First-principles data

Hg3ZnSe4 (I-42m, tetragonal) by HSE → m_e* 0.03 m_0
Y6RhZn (C2/m), neutral Zn vacancy, 32-atom cell by HSE → mean density of states in a window of roughly ±0.4 eV centred on E_F 0.957 states/eV per atom
Hg3Zn12S3As2Se10 (Cm, monoclinic), middle pair by r²SCAN+D4 (remark: doubtful: the reference from which the result counts may be unsound) → pair interaction energy E_int (negative values indicate attraction) 0.135 eV
FeNiZn2 (P4mm), Os substituting for Fe, 1 in 8 by GGA-PBEsol → mean density of states in a window of roughly ±0.4 eV centred on E_F 0.568 states/eV per atom, spin polarisation near the Fermi level -14.27 %, net μ_spin per cell 19.45 μ_B, maximum local spin moment 2.450 μ_B